First-principles data

| Crystal | System | Theory | Remark | Infrared intensity (per cell, field normal to the surface) [km/mol] |
|---|---|---|---|---|
| α-cristobalite SiO2(101) surface with 4.9 single silanol groups per nm² | band of the Si-O stretch of OH bonded to Hf and Si (one mode per cell) at the reacting site before the step O-Hf(NEtMe)(OH)2* + H2O → O-Hf(OH)3* + HNEtMe (earlier: Hf(NEtMe)4 binds at O-H and loses NEtMe as HNEtMe, then H2O replaces the grafted group's NEtMe with OH, releasing HNEtMe (twice)), 1.6 nm² surface cell | rev-vdW-DF2 | not checked against measurements | 71 |